DFT-r2SCAN gives substitutional Cd on the Ga site (Cd(Ga)) in Ga2LaPd5Y [P4/mmm, no. 123] (1 out of 8) a substitution energy E_sub of 1.33 eV. DFT-PBEsol predicts that a (10-10)-oriented AgCu2Sb2Sr surface [P-3m1, no. 164] (t_film = 15.2 Å) has a workfunction of 4.43 eV.